We ran DFT-HSE06 on monoclinic MgZn3SeTe3 (space group Cm) and found that its conduction-band effective mass is 0.17 m_0. We ran r²SCAN+D3(BJ) on MgBeZnTe3 (space group P3m1) and found that its conduction-band effective mass is 0.17 m_0. We ran rev-vdW-DF2 on Bi4Te4SO (space group P2/m) (remark: doubtful: the gap is so narrow that the bands may be inverted) and found that its conduction-band effective mass is 0.05 m_0. We ran DFT-r2SCAN on orthorhombic YScN2 (space group Pmmm) (remark: doubtful) and found that its conduction-band effective mass is 0.22 m_0. When tetragonal ordered CdSe0.2Te0.8 (space group I-4m2) is calculated with DFT (LDA), the conduction-band effective mass is 0.03 m_0. We ran rVV10 on a 2D form of monoclinic tellurium trioxide (space group C2/m) (1L nanosheet) and found that its conduction-band effective mass is 0.52 m_0. When Ag2ZnIn2S5 (space group Cm) is calculated with PBEsol+D3 (remark: doubtful: the gap is so narrow that the bands may be inverted), the conduction-band effective mass is 0.09 m_0. When monoclinic SnPtS3Se (space group Cm) is calculated with DFT (LDA), the conduction-band effective mass is 0.40 m_0.